Calculated properties

TiPtSn (P6_3/mmc), in the unit cell of TiPtAl | GGA-PBEsol | electronic density of states near the Fermi level (within about 0.2 eV): 0.686 states/eV per atom
Hf3Ru4Al (R-3m) | v2-sregTM | electronic density of states near the Fermi level (within about 0.2 eV): 0.408 states/eV per atom
Sn2CdS3 (I4/mmm) | SCAN+rVV10 | electronic density of states near the Fermi level (within about 0.2 eV): 0.041 states/eV per atom
Ni6AlTe2 (I4mm), +3% [001] uniaxial strain | LAK | electronic density of states near the Fermi level (within about 0.2 eV): 0.571 states/eV per atom
AgCu2Cl4 (P-42m), 1 GPa | GGA-PBEsol | electronic density of states near the Fermi level (within about 0.2 eV): 1.007 states/eV per atom
MgSnSe2 (P4/mmm), on the lattice of MgPbSe2 | WC | electronic density of states near the Fermi level (within about 0.2 eV): 0.066 states/eV per atom
Co3Pd (P-6m2), moments aligned ferromagnetically | HSEsol | electronic density of states near the Fermi level (within about 0.2 eV): 0.315 states/eV per atom | DOS spin polarization near E_F: -39.52 % | maximum site-projected spin moment: 1.930 μB
SrReTeO6 (P312) | MS-PBEl | electronic density of states near the Fermi level (within about 0.2 eV): 0.437 states/eV per atom | DOS spin polarization near E_F: 99.95 % | maximum site-projected spin moment: 0.935 μB